First-principles data

Crystal	Space group	Case	Theory	Computed electronic band gap [eV]
InAlO3	Cm, No. 8	(001) biaxial strain, ε = -1%	PBE0@PBE	4.32
Sn4Se5S3	Cm, No. 8	-	PBE+D3(BJ)	0.65